Calculated properties

PbSrTi2O6 (space group Pmm2, orthorhombic) by PBE => wavenumber of the lowest-lying optical phonon at the Brillouin zone centre (negative if imaginary) 74.30 cm^-1
zinc-blende InP (space group F-43m), +1.5% biaxial strain in the (001) plane by RPBE => wavenumber of the lowest-lying optical phonon at the Brillouin zone centre (negative if imaginary) 267.4 cm^-1
aluminum orthotantalate (space group Cmmm, orthorhombic) by PBEsol => wavenumber of the lowest-lying optical phonon at the Brillouin zone centre (negative if imaginary) 108.0 cm^-1, average ε∞ 4.700
WTi3O8 (space group C2/m, monoclinic) by CHGNet 0.3.0 (machine-learned potential) => wavenumber of the lowest-lying optical phonon at the Brillouin zone centre (negative if imaginary) -115.2 cm^-1
ordered RbCaAs0.5Sb0.5 (space group P4mm, tetragonal), +1.5% biaxial strain in (001), no Poisson relaxation by MACE-MPA-0 (machine-learned potential) => wavenumber of the lowest-lying optical phonon at the Brillouin zone centre (negative if imaginary) 45.52 cm^-1
silicon(IV) oxide (space group I4_1/amd, tetragonal) by r2SCAN => wavenumber of the lowest-lying optical phonon at the Brillouin zone centre (negative if imaginary) 355.1 cm^-1, average ε∞ 3.073; vs lab value: SiO2 (amorphous): electronic permittivity = 2.13
titanium disulphide (space group P-3m1, trigonal), +2.4% equibiaxial strain in (0001) by GFN1-xTB (tight binding) (remark: doubtful: it relaxed to a cell whose proportions differ from the given one's by over 8%) => wavenumber of the lowest-lying optical phonon at the Brillouin zone centre (negative if imaginary) 209.9 cm^-1
Zn3SeTe2 (space group P3m1, trigonal) by LDA => wavenumber of the lowest-lying optical phonon at the Brillouin zone centre (negative if imaginary) 39.64 cm^-1
Sr2InPO6 (space group Fm-3m, cubic) by PBEsol => wavenumber of the lowest-lying optical phonon at the Brillouin zone centre (negative if imaginary) -104.4 cm^-1, average ε∞ 4.245
ordered In0.5Ga2.5P2 (space group R3m, rhombohedral) by SevenNet-0 (machine-learned potential) => wavenumber of the lowest-lying optical phonon at the Brillouin zone centre (negative if imaginary) 33.78 cm^-1
GeSi2 (space group P3m1, trigonal) by PET-OMAD-S (machine-learned potential) => wavenumber of the lowest-lying optical phonon at the Brillouin zone centre (negative if imaginary) 69.48 cm^-1
Pb5SSe4 (space group R-3m) by PET-OMat-S (machine-learned potential) => wavenumber of the lowest-lying optical phonon at the Brillouin zone centre (negative if imaginary) 24.80 cm^-1
ordered AlP0.2As0.8 (space group I-4, tetragonal), -1.5% equibiaxial strain in (001) by PBEsol => wavenumber of the lowest-lying optical phonon at the Brillouin zone centre (negative if imaginary) 109.6 cm^-1
B3InP4 (space group P-4m2, tetragonal) by MACE-MPA-0 (machine-learned potential) => wavenumber of the lowest-lying optical phonon at the Brillouin zone centre (negative if imaginary) 74.24 cm^-1
Ti2CoCu (space group Pm, monoclinic) by PET-OMat-S (machine-learned potential) => wavenumber of the lowest-lying optical phonon at the Brillouin zone centre (negative if imaginary) 107.6 cm^-1
lithium bismuthate (space group R-3, rhombohedral) by SevenNet-0+D3(BJ) (machine-learned potential) => wavenumber of the lowest-lying optical phonon at the Brillouin zone centre (negative if imaginary) 86.73 cm^-1
ordered Cd0.5Hg0.5S (space group P-4m2, tetragonal), -1.5% equibiaxial strain in (001) by PBEsol => wavenumber of the lowest-lying optical phonon at the Brillouin zone centre (negative if imaginary) 31.39 cm^-1
Mg3SSe2 (space group P3m1, trigonal) by SevenNet-0 (machine-learned potential) => wavenumber of the lowest-lying optical phonon at the Brillouin zone centre (negative if imaginary) 50.71 cm^-1
ordered Sc0.75Al0.25N (space group P-43m, cubic), uniaxially strained by +1.5% along [110], zero transverse strain by PBEsol => wavenumber of the lowest-lying optical phonon at the Brillouin zone centre (negative if imaginary) 221.2 cm^-1
GaBAsSb (space group R3m, rhombohedral) by PBE+D3 => wavenumber of the lowest-lying optical phonon at the Brillouin zone centre (negative if imaginary) 79.94 cm^-1
cubic CaTiO3 (space group Pm-3m) by PBE => wavenumber of the lowest-lying optical phonon at the Brillouin zone centre (negative if imaginary) -148.5 cm^-1
carbon, sheet, -1.6% in-plane biaxial strain by PET-OMat-S (machine-learned potential) => wavenumber of the lowest-lying optical phonon at the Brillouin zone centre (negative if imaginary) 857.7 cm^-1
Li2HgPb (space group P63/mmc) by WC (remark: doubtful: differences from other cells or methods may come from unequal k-meshes, smearings or other settings) => wavenumber of the lowest-lying optical phonon at the Brillouin zone centre (negative if imaginary) -51.31 cm^-1
MnFeCo3Pd3 (space group R-3m, rhombohedral) by PET-OMat-S (machine-learned potential) => wavenumber of the lowest-lying optical phonon at the Brillouin zone centre (negative if imaginary) 52.51 cm^-1